Calculated properties

Q: What does DFT-r2SCAN give for Ba3Pb2(BO3)3Br (#20) (remark: signs depend on the cell's orientation)?
A: The piezoelectric modulus e14 is 0.17 C/m², the piezoelectric modulus e25 is 0.11 C/m² and the piezoelectric modulus e36 is -0.14 C/m².

Q: What does PBEsol+U give for SrCaV2O6 (#26) (remark: signs depend on the cell's orientation)?
A: The piezoelectric modulus e15 is -0.10 C/m², the piezoelectric modulus e24 is -0.55 C/m², the piezoelectric modulus e31 is 0.39 C/m², the piezoelectric modulus e32 is 0.24 C/m² and the piezoelectric modulus e33 is 1.25 C/m².

Task: estimate the DFT-r2SCAN result for K5La4Si4O16F (#82) (remark: signs depend on the cell's orientation).
Answer: piezoelectric modulus e14 0.01 C/m², piezoelectric modulus e15 -0.04 C/m², piezoelectric modulus e31 0.16 C/m² and piezoelectric modulus e36 0.05 C/m²

Task: estimate the r2SCAN+U and HSE06 result for SrCr2SnO6 (#146) (remark: signs depend on the cell's orientation).
Answer: piezoelectric modulus e11 -0.56 C/m², piezoelectric modulus e14 0.02 C/m², piezoelectric modulus e15 0.15 C/m², piezoelectric modulus e22 -0.15 C/m², piezoelectric modulus e31 0.24 C/m² and piezoelectric modulus e33 1.49 C/m²

Task: estimate the DFT-r2SCAN result for FeSi-type OsSi (remark: signs depend on the cell's orientation).
Answer: piezoelectric modulus e14 -1.31 C/m²

Task: estimate the DFT-r2SCAN result for TiAuIn (F-43m) (remark: signs depend on the cell's orientation).
Answer: piezoelectric modulus e14 -0.11 C/m²

Task: estimate the r2SCAN+U and HSE06 result for FeTaMoO6 (P42nm) (remark: signs depend on the cell's orientation).
Answer: piezoelectric modulus e15 0.91 C/m², piezoelectric modulus e31 -0.51 C/m² and piezoelectric modulus e33 0.58 C/m²

Task: estimate the DFT-r2SCAN result for Sr2Al2GeO7 (#4) (remark: signs depend on the cell's orientation).
Answer: piezoelectric modulus e14 -0.02 C/m², piezoelectric modulus e16 0.03 C/m², piezoelectric modulus e21 -0.03 C/m², piezoelectric modulus e22 -0.04 C/m², piezoelectric modulus e23 -0.09 C/m² and piezoelectric modulus e25 0.27 C/m²